Simulation summary

* a-InGaZnO$_{4}$ surface at a coverage of 6.9 OH/nm², band of the umbrella of CH3 bonded to C (3 modes per cell) at the reacting site before the step O-H* + O-SiH2(NHtBu)* → (O)2SiH2* + tBuNH2 (earlier: SiH2(NHtBu)2 binds at O-H and loses NHtBu as tBuNH2), 1.2 nm² surface cell: rev-vdW-DF2 (remark: not checked against measurements; one small patch, and a learned potential made the glass) infrared band strength per cell for out-of-plane polarisation 11 km/mol
* bare (0001)-oriented Ru, band of the symmetric Ru-Si stretch of SiH bonded to three Ru (one mode per cell) at the reacting site after the step SiH3* → SiH2* + H* (earlier: SiH4 dissociates at its bond to H), 1.0 nm² surface cell: GGA-PBEsol (remark: not checked against measurements; other bonds also changed, which the equation doesn't show; the product may have lower forms) infrared band strength per cell for out-of-plane polarisation 2.8 km/mol
* (10$\bar{1}$0) surface of β-Si$_{3}$N$_{4}$ bearing 4.5 NH$_{2}$ and 4.5 NH per square nanometer, band of the wag of NH2 bonded to Si (one mode per cell) at the reacting site after the step N-H* + SiMe3(NMe2) → N-SiMe3* + HNMe2, 1.3 nm² surface cell: GGA-PBEsol (remark: not checked against measurements; the product may have lower forms; less sure, as it couples to atoms that were held) infrared band strength per cell for out-of-plane polarisation 31 km/mol
* hydroxylated m-HfO$_{2}$($\bar{1}$11) surface (OH coverage: 2.3 nm⁻² terminal, 2.3 nm⁻² bridging), band of the torsion of OH bonded to Hf (mixed with the Hf-O stretch of OH bonded to Hf; one mode per cell) at the reacting site before the step O-H* + InMe3 → O-InMe2* + CH4, 1.3 nm² surface cell: GGA-PBEsol (remark: not checked against measurements) infrared band strength per cell for out-of-plane polarisation 39 km/mol